DFT results

Task: estimate the DFT (r2SCAN) result for SrSiTeO6 [P312].
Answer: nearest neighbours (Si–O) 1.80 Å, nearest neighbours (Te–O) 1.93 Å and nearest neighbours (Sr–O) 2.53 Å

Q: What does r2SCAN+rVV10 give for InSn2Br5 [I4/mcm]?
A: The nearest neighbours (Sn–Br) is 2.77 Å and the nearest neighbours (In–Br) is 3.48 Å.

Q: What does r2SCAN+rVV10 give for orthorhombic ordered GeTe0.5Se0.5 [#26]?
A: The nearest neighbours (Ge–Se) is 2.55 Å and the nearest neighbours (Ge–Te) is 2.80 Å.

Q: What does r2SCAN+rVV10 give for YSiTe3 [P-31m]?
A: The nearest neighbours (Si–Si) is 2.31 Å, the nearest neighbours (Si–Te) is 2.52 Å and the nearest neighbours (Y–Te) is 3.10 Å.

Task: estimate the DFT (r2SCAN) result for LiScSi2O6 pyroxene [#15].
Answer: nearest neighbours (Si–O) 1.60 Å, nearest neighbours (Sc–O) 2.01 Å and nearest neighbours (Li–O) 2.04 Å

Q: What does DFT (r2SCAN) give for triclinic Ba2PN3 [#2]?
A: The nearest neighbours (P–N) is 1.62 Å and the nearest neighbours (Ba–N) is 2.70 Å.

Q: What does DFT (r2SCAN) give for moganite (silica)?
A: The nearest neighbours (Si–O) is 1.61 Å.

Q: What does DFT (r2SCAN) give for monoclinic BaBeSiO4 [#8]?
A: The nearest neighbours (Be–O) is 1.62 Å, the nearest neighbours (Si–O) is 1.62 Å and the nearest neighbours (Ba–O) is 2.68 Å.

Q: What does DFT (r2SCAN) give for Ca5SeS4 [C2/m]?
A: The nearest neighbours (Ca–S) is 2.83 Å and the nearest neighbours (Ca–Se) is 2.91 Å.

Task: estimate the DFT (r2SCAN) result for trigonal K3NaCr2O8 (potassium sodium chromium oxide) [#164].
Answer: nearest neighbours (Cr–O) 1.62 Å, nearest neighbours (Na–O) 2.34 Å and nearest neighbours (K–O) 2.59 Å

Q: What does DFT (r2SCAN) give for monoclinic Ag2CdSiSeS3 [#8]?
A: The nearest neighbours (Si–S) is 2.14 Å, the nearest neighbours (Si–Se) is 2.29 Å, the nearest neighbours (Ag–S) is 2.53 Å and the nearest neighbours (Cd–S) is 2.58 Å.

Task: estimate the DFT (r2SCAN) result for cubic Ti6Al2C (titanium aluminum carbide) [#225].
Answer: nearest neighbours (Ti–C) 2.10 Å and nearest neighbours (Ti–Al) 2.91 Å

Q: What does DFT (r2SCAN) give for RhSe2 [Pnma]?
A: The nearest neighbours (Rh–Se) is 2.43 Å.

Task: estimate the r2SCAN+U+rVV10 result for Fe3(PO4)2·8H2O [C2/m].
Answer: nearest neighbours (H–O) 0.98 Å, nearest neighbours (P–O) 1.53 Å and nearest neighbours (Fe–O) 2.03 Å

Q: What does DFT (r2SCAN) give for monoclinic Ba5PN5 [#12]?
A: The nearest neighbours (P–N) is 1.67 Å and the nearest neighbours (Ba–N) is 2.51 Å.

Q: What does r2SCAN+U give for orthorhombic Ag3CrF8 (silver chromium fluoride) [#21]?
A: The nearest neighbours (Cr–F) is 1.87 Å and the nearest neighbours (Ag–F) is 2.10 Å.